Calculated properties

* bare monoclinic HfO2(-111), C atom (in C4F5; bonded to 2 F and C) of reacted hexafluorobutadiene (split into C4F5 (on Hf and O) and F (on Hf)), coverage 0.76 per nm²: r2SCAN on r2SCAN+rVV10 geometries (remark: other products may be lower) ground-state QTAIM charge of C 1.41 e
* InP (110) surface, no adsorbates, etch step *In + *PH2 + HCl(g) → *In-Cl + PH3(g) (HCl turning PH2 into PH3; once the site has reacted with 2 HCl), 1.47 nm² cell: rev-vdW-DF2//r2SCAN+rVV10 (remark: not checked against measurements; the reference surface relaxed to a lower form) adsorption energy of the reactant in the initial state, negative when bound -0.64 eV, reaction energy from the separated reactants to the separated products -0.22 eV, minimum ΔE_rxn over the sites sampled (separated reactants → separated products) -0.52 eV, energy change from the separated reactants to the products as adsorbed, desorption not included -0.28 eV